DFT results

Calculations on an O atom (bonded to 2 In; 3.81 Å from the defect) at an O vacancy (charge 0; the missing O was bonded to 3 In; nearest metals In at 1.8 Å, In at 2.0 Å, In at 2.0 Å, Ga at 3.2 Å and In at 3.6 Å) in a-InGaO (In:Ga = 1:1) with HSE06 on r²SCAN geometries (remark: such values missed their lab check; a learned potential made the glass) yield a C_Q(¹⁷O) of 6.13 MHz.
Calculations on an O atom (bonded to 4 In; 2.96 Å from the defect) at interstitial H (charge -1; as H on metal; nearest metals In at 1.8 Å, In at 2.1 Å, In at 2.8 Å, In at 2.8 Å and In at 2.8 Å) in amorphous In-Ga-Zn-O (In:Ga:Zn = 10:1:1) with LAK on r²SCAN geometries (remark: such values missed their lab check; a learned potential made the glass; usually not the lowest form at this charge; the sign means little, as η is near 1) yield a C_Q(¹⁷O) of 1.63 MHz.
Calculations on an O atom (bonded to 1 In, 1 Ga and 1 Zn; 3.35 Å from the defect) at interstitial H (charge -1; as a hydroxyl; nearest metals Ga at 2.4 Å, In at 2.6 Å, In at 2.7 Å, Zn at 3.3 Å and In at 3.6 Å) in amorphous In-Ga-Zn-O (In:Ga:Zn = 3:1:2) with r²SCAN (remark: such values missed their lab check; a learned potential made the glass; it may ionize in a larger cell; metals trap two of the electrons, and in HSE06 such forms are almost never as stable as charge +1) yield a C_Q(¹⁷O) of 5.02 MHz and a quadrupolar asymmetry parameter η$_Q$ of 0.61.
Calculations on an O atom (bonded to 1 In and 2 Ga; 2.80 Å from the defect) at an O vacancy holding two H (charge +2; as one H on metal and a hydroxyl; the missing O was bonded to 2 Ga and 1 Zn; nearest metals Ga at 1.9 Å, Ga at 1.9 Å, Zn at 2.6 Å, In at 3.6 Å and Ga at 3.8 Å) in a-InGaZnO$_4$ at a low density of 5.24 g/cm³ with LAK on r²SCAN geometries (remark: such values missed their lab check; a learned potential made the glass) yield a C_Q(¹⁷O) of 3.30 MHz.
With r²SCAN, we obtain for an O atom (bonded to 3 In and 1 Zn; 2.59 Å from the defect) at an O vacancy holding two H (charge 0; as two H on metals; the missing O was bonded to 2 In and 2 Zn; nearest metals Zn at 1.9 Å, In at 2.2 Å, Zn at 2.5 Å, In at 2.5 Å and Zn at 3.0 Å) in amorphous In-Ga-Zn oxide (In:Ga:Zn = 3:1:1) (remark: such values missed their lab check; a learned potential made the glass) a C_Q(¹⁷O) of -2.28 MHz and a quadrupolar asymmetry parameter η$_Q$ of 0.63.
Calculations on an O atom (bonded to 1 In, 1 Ga and 1 Zn; 2.88 Å from the defect) at interstitial H (charge -1; as H on metal; nearest metals In at 1.8 Å, Zn at 1.9 Å, Zn at 1.9 Å, Zn at 2.3 Å and Ga at 3.2 Å) in amorphous In-Ga-Zn-O (In:Ga:Zn = 2:1:1) with r²SCAN (remark: such values missed their lab check; a learned potential made the glass; usually not the lowest form at this charge) yield a C_Q(¹⁷O) of 4.57 MHz and a quadrupolar asymmetry parameter η$_Q$ of 0.39.
Calculations on an O atom (bonded to 2 Ga and 2 Zn at 1.87 to 2.21 Å) in a-GaZnO (Ga:Zn = 1:2) (sample 2, generated by quenching, no defect introduced) with r²SCAN (remark: such values missed their lab check; a learned potential made the glass) yield a C_Q(¹⁷O) of 1.53 MHz and a quadrupolar asymmetry parameter η$_Q$ of 0.85.
Calculations on an O atom (bonded to 1 In, 1 Ga and 2 Zn at 1.84 to 2.19 Å) in amorphous In-Ga-Zn oxide (In:Ga:Zn = 1:1:2) (defect-free, quenched sample 4) with HSE06 on r²SCAN geometries (remark: such values missed their lab check; a learned potential made the glass; the sign means little, as η is near 1) yield a C_Q(¹⁷O) of -4.24 MHz.